GGA-PBEsol predicts that randomly placed H atoms on C sites in TaC (Fm-3m) (5.8 per 100 lattice sites, or 12% of the C sites) has a root mean square deviation (RMSD) of atomic positions from the lattice sites of 0.04 Å and a largest principal strain against the perfect crystal at equal volume (in any cell, uncertain by up to 2 points) of 0.1 %.

GGA-PBEsol gives randomly located carbon interstitial defects (C_i) in cubic Ir (Fm-3m) (defect-to-lattice-site ratio 12.0:100) a root mean square deviation (RMSD) of atomic positions from the lattice sites of 0.12 Å, a largest principal strain against the perfect crystal at equal volume (in any cell, uncertain by up to 2 points) of 0.4 % and an average CN (interstitial–Ir) of 5.9.

GGA-PBEsol gives vacancies created by randomly removing Ni atoms in orthorhombic nickel silicide (NiSi) (Pnma) (defect-to-lattice-site ratio 3.1:100, corresponding to 6% of the nickel positions) a root mean square deviation (RMSD) of atomic positions from the lattice sites of 0.08 Å and a largest principal strain against the perfect crystal at equal volume (in any cell, uncertain by up to 2 points) of 1.1 %.

GGA-PBEsol predicts that Mo randomly substituted for Al in rhombohedral Al-Mo compound Al5Mo (R-3c) (defect-to-lattice-site ratio 6.2:100, corresponding to 8% of the aluminum positions) has a root mean square deviation (RMSD) of atomic positions from the lattice sites of 0.11 Å and a largest principal strain against the perfect crystal at equal volume (in any cell, uncertain by up to 2 points) of 1.8 %.